Formula	Symmetry	Method	Formation energy [eV per atom]
GaAl5N5Sb	P3m1	rev-vdW-DF2	-1.21
Nb2PtNiCu2Al2	P-4m2	PBEsol	-0.36
CaScS2	R-3m	RPA@r2SCAN	-2.24
ZrCo2As2	P-3m1	PBEsol	-0.61